Computed values

CuPt-ordered GaP0.5As0.5 (11-20), 7.8 Å thick; LDA; E_vac − E_VBM 5.22 eV
IrRh2Sn (100) in I4/mmm, 4.0 Å thick; GGA-PBEsol; specific surface energy 1.88 J m⁻²